Q: What does WC give for MgCuInTe3 (Cm)?
A: The CBM effective mass is 0.07 m0.

Q: What does rev-vdW-DF2 give for TlNbOBr4 (C2) ((010) biaxial strain, ε = +1.6%) (remark: doubtful: the k-points may have missed a band edge, or a crossing of bands)?
A: The CBM effective mass is 0.83 m0.

Task: estimate the DFT (PBEsol) result for K3NbO4 (I-42m).
Answer: CBM effective mass 0.64 m0

Task: estimate the r2SCAN meta-GGA result for Ca5P8 (C2/m) (-1% biaxial strain in the (001) plane) (remark: doubtful).
Answer: CBM effective mass 0.48 m0

Q: What does r²SCAN+D3(BJ) give for C13H16Ru (P2_12_12_1) (remark: doubtful: the cell isn't fully relaxed)?
A: The CBM effective mass is 3.62 m0.

Task: estimate the r2SCAN meta-GGA result for HfTiN2O (I4mm) (remark: doubtful).
Answer: CBM effective mass 0.37 m0

Q: What does rMS-RPBEl give for PSe2 (C2)?
A: The CBM effective mass is 1.12 m0.

Q: What does DFT (PBEsol) give for ZnTlGaSe2Te2 (C2) (remark: doubtful: the gap is so narrow that the bands may be inverted)?
A: The CBM effective mass is 0.17 m0.

Q: What does HSE06+D3(BJ) give for Al4Te2SeS (R3m)?
A: The CBM effective mass is 0.40 m0.

Q: What does vdW-DF-C09 give for BaAg2SiS3Se (Cmc2_1)?
A: The CBM effective mass is 0.20 m0.

Q: What does r2SCAN meta-GGA give for RbLiCuAs (P2_1/m) ((001) biaxial strain, ε = +2%)?
A: The CBM effective mass is 0.34 m0.

Q: What does r2SCAN meta-GGA give for Ba3SrGe2O8 (Amm2)?
A: The CBM effective mass is 0.43 m0.